Calculated properties

PET-OMat-S (machine-learned potential) gives orthorhombic perovskite strontium hafnate (space group Pnma, #62) (+2.4% biaxial strain in the (001) plane) a total energy per atom referenced to zero strain of 13.64 meV atom⁻¹ and a mean in-plane stress (negative in compression) of 6.356 GPa. PBEsol predicts that tetragonal ScBN2 (space group P4/mmm, #123) has a formation energy from the elements of -0.1 eV/atom. HSE06@PBE predicts that hexagonal zinc sulfide (-3.6% biaxial strain in the (11-20) plane, other dimensions held) has a calculated minimum direct energy gap of 3.570 eV. In experiments on unstrained ZnS (2H, P63mc), the band gap is 3.91 eV (2 K, gap at Gamma). rVV10 predicts that NbMoS4 (space group Cm) (remark: without LO-TO splitting) has a highest optical phonon frequency at Γ of 377 cm^-1. PBE predicts that trigonal TaWMo2N4 (space group P3m1, #156) (remark: doubtful: it includes the strain energy of another functional's geometry) has a formation energy from the elements of -0.5 eV/atom. SevenNet-0 (machine-learned potential) gives rhombohedral Pb7S4Se3 (space group R-3m, #166) (-3% uniaxial strain along [11-20]) a volume per atom of 28 A^3/atom. GFN1-xTB (tight binding) gives monoclinic ordered Si2.5Ge0.5N4 (space group Pm, #6) (+3% biaxial strain in the (001) plane) an average electron effective mass of 1.04 m0. AM05 gives bcc potassium a density of states within about 0.2 eV of the Fermi energy of 0.728 states/eV per atom and an average band velocity magnitude at EF of 8.467 10⁵ m/s.